Computed values

1. gas-phase dissociative electron attachment e⁻ + SiMeBr → SiBr⁻ + CH3: B2GP-PLYP-D3(BJ)//ωB97X-D3(BJ) (remark: not checked against measurements) thermochemical threshold energy at 0 K 1.71 eV
2. the gas-phase dissociative electron attachment e⁻ + SeHCl → SeH⁻ + Cl: CCSD(T)//ωB97X-D3(BJ) (remark: not checked against measurements) thermochemical threshold energy at 0 K 0.33 eV
3. the gas-phase dissociative ionization e⁻ + B2Br4 → BBr2⁺ + BBr2 + 2 e⁻, parent molecule: diboron tetrabromide: r2SCAN-D4//ωB97X-D3(BJ) (remark: not checked against measurements) thermochemical threshold energy at 0 K 11.21 eV
4. process e⁻ + OAc → CO2⁻ + CH3 (DEA, gas phase), parent molecule: the neutral radical of the acetato ligand: r2SCAN-D4//ωB97X-D3(BJ) (remark: not checked against measurements) thermochemical threshold energy at 0 K -0.06 eV
5. gas-phase ion-pair formation e⁻ + Ni(EtCp)F → NiF⁻ + EtCp⁺ + e⁻: ωB97M-V//ωB97X-D3(BJ) (remark: not checked against measurements; a ground state's spin is unsure; an electronic state is unsure) thermochemical threshold energy at 0 K 10.00 eV
6. the gas-phase dissociative electron attachment e⁻ + MoCpCl(CO)2 → MoCl(CO)2 + Cp⁻: r2SCAN-D4//ωB97X-D3(BJ) (remark: not checked against measurements; a ground state's spin is unsure) thermochemical threshold energy at 0 K 2.19 eV
7. the gas-phase dissociative ionization e⁻ + BCl2(NCO) → BCl2 + NCO⁺ + 2 e⁻: ωB97M-V//ωB97X-D3(BJ) (remark: not checked against measurements) thermochemical threshold energy at 0 K 17.42 eV
8. gas-phase ion-pair formation e⁻ + HfCpBr3 → HfCpBr2⁺ + Br⁻ + e⁻: B2GP-PLYP-D3(BJ)//ωB97X-D3(BJ) (remark: not checked against measurements) thermochemical threshold energy at 0 K 7.87 eV
9. gas-phase dissociative electron attachment e⁻ + BCl3(thf) → BCl2(thf)⁻ (rearranged) + Cl, thf: tetrahydrofuran: ωB97M-V//ωB97X-D3(BJ) (remark: not checked against measurements) thermochemical threshold energy at 0 K 3.78 eV
10. gas-phase dissociative electron attachment e⁻ + InCl(NMe2)2 → In(NMe2)2⁻ + Cl: r2SCAN-D4//ωB97X-D3(BJ) (remark: not checked against measurements) thermochemical threshold energy at 0 K 1.93 eV
11. the gas-phase dissociative electron attachment e⁻ + NEt → H2CN⁻ + CH3, parent molecule: ethylnitrene: B2GP-PLYP-D3(BJ)//ωB97X-D3(BJ) (remark: not checked against measurements) thermochemical threshold energy at 0 K 0.43 eV
12. gas-phase dissociative ionization e⁻ + BeMe → Be + CH3⁺ + 2 e⁻: CCSD(T)//ωB97X-D3(BJ) (remark: not checked against measurements) thermochemical threshold energy at 0 K 11.87 eV
13. gas-phase DEA reaction AsClBr2 + e⁻ → AsBr2⁻ + Cl: PBE0-D3(BJ)//ωB97X-D3(BJ) (remark: not checked against measurements; a ground state's spin is unsure) thermochemical threshold energy at 0 K 1.31 eV
14. fragmentation of vapor-phase ZrCl3(NSi2H6) on electron capture into a structurally rearranged ZrCl2(NSi2H6)⁻ ion and a neutral chlorine atom: r2SCAN-D4//ωB97X-D3(BJ) (remark: not checked against measurements) thermochemical threshold energy at 0 K 3.81 eV
15. gas-phase dissociative ionization e⁻ + InMe3(PH3) → InMe3 + PH3⁺ + 2 e⁻: CCSD(T)//ωB97X-D3(BJ) (remark: not checked against measurements) thermochemical threshold energy at 0 K 10.11 eV
16. the gas-phase dissociative ionization e⁻ + Ru(CO)(CNMe) → Ru(CNMe)⁺ + CO + 2 e⁻, CNMe: methyl isocyanide: r2SCAN-D4//ωB97X-D3(BJ) (remark: not checked against measurements; a ground state's spin is unsure) thermochemical threshold energy at 0 K 8.82 eV
17. electron-induced loss of a singly charged oxygen cation from gas-phase SO2I2 leaving neutral SOI2 and 2 free electrons: CCSD(T)//ωB97X-D3(BJ) (remark: not checked against measurements) thermochemical threshold energy at 0 K 17.45 eV
18. gas-phase dissociative ionization e⁻ + Hf(NMe2)(OH) → Hf(OH) + NMe2⁺ + 2 e⁻: ωB97M-V//ωB97X-D3(BJ) (remark: not checked against measurements; a ground state's spin is unsure; the ion is taken intact, though it has a lower isomer) thermochemical threshold energy at 0 K 12.67 eV
19. gas-phase ion-pair formation e⁻ + InMe(Me-amd) → InMe⁺ + Me-amd⁻ + e⁻, Me-amd: N,N'-dimethylacetamidinato: B2GP-PLYP-D3(BJ)//ωB97X-D3(BJ) (remark: not checked against measurements) thermochemical threshold energy at 0 K 7.60 eV
20. the gas-phase dissociative ionization e⁻ + Cu(allyl) → Cu⁺ + allyl + 2 e⁻: B2GP-PLYP-D3(BJ)//ωB97X-D3(BJ) (remark: not checked against measurements) thermochemical threshold energy at 0 K 9.67 eV
21. the gas-phase dissociative ionization e⁻ + SeEtCl → SeCl + C2H5⁺ + 2 e⁻: B2GP-PLYP-D3(BJ)//ωB97X-D3(BJ) (remark: not checked against measurements) thermochemical threshold energy at 0 K 10.63 eV
22. gas-phase dissociative ionization e⁻ + CuCp(C2Me2) → CuCp⁺ + MeC≡CMe + 2 e⁻, C2Me2: 2-butyne: ωB97M-V//ωB97X-D3(BJ) (remark: not checked against measurements) thermochemical threshold energy at 0 K 9.08 eV
23. Br⁻ formation from gaseous IrClBr2 by electron-induced ion-pair dissociation, leaving IrClBr⁺: CCSD(T)//ωB97X-D3(BJ) (remark: not checked against measurements; a ground state's spin is unsure) thermochemical threshold energy at 0 K 8.52 eV
24. gas-phase dissociative electron attachment e⁻ + SiMe2(OH) → SiMe(OH)⁻ + CH3: B2GP-PLYP-D3(BJ)//ωB97X-D3(BJ) (remark: not checked against measurements) thermochemical threshold energy at 0 K 2.22 eV
25. the gas-phase dissociative electron attachment e⁻ + MoCl(PMe3) → MoCl⁻ + PMe3: B2GP-PLYP-D3(BJ)//ωB97X-D3(BJ) (remark: not checked against measurements; a ground state's spin is unsure) thermochemical threshold energy at 0 K 0.71 eV
26. gas-phase dissociative ionization e⁻ + GaMe(SiMe3) → Ga(SiMe3)⁺ + CH3 + 2 e⁻: PBE0-D3(BJ)//ωB97X-D3(BJ) (remark: not checked against measurements) thermochemical threshold energy at 0 K 8.22 eV
27. loss of Cl⁻ from Ga(GeH3)Cl2 on gas-phase electron attachment to leave neutral Ga(GeH3)Cl: r2SCAN-D4//ωB97X-D3(BJ) (remark: not checked against measurements) thermochemical threshold energy at 0 K 0.64 eV
28. the gas-phase dissociative ionization e⁻ + n-Si4H10 → SiH3SiH2SiH2 + SiH3⁺ + 2 e⁻, parent molecule: tetrasilane: PBE0-D3(BJ)//ωB97X-D3(BJ) (remark: not checked against measurements) thermochemical threshold energy at 0 K 11.32 eV
29. gas-phase dissociative ionization e⁻ + WOCl4(NCMe) → WCl4(NCMe) + O⁺ + 2 e⁻, NCMe: acetonitrile: ωB97M-V//ωB97X-D3(BJ) (remark: not checked against measurements) thermochemical threshold energy at 0 K 19.30 eV
30. the gas-phase dissociative ionization e⁻ + TaCl4(NMe2) → TaCl3(NMe2)⁺ + Cl + 2 e⁻: ωB97M-V//ωB97X-D3(BJ) (remark: not checked against measurements) thermochemical threshold energy at 0 K 10.22 eV
31. gas-phase dissociative electron attachment e⁻ + PhOMe → OPh + CH3⁻, parent molecule: anisole: ωB97M-V//ωB97X-D3(BJ) (remark: not checked against measurements) thermochemical threshold energy at 0 K 2.68 eV
32. gas-phase ion-pair formation e⁻ + BHMe → BH⁻ + CH3⁺ + e⁻: ωB97M-V//ωB97X-D3(BJ) (remark: not checked against measurements) thermochemical threshold energy at 0 K 13.16 eV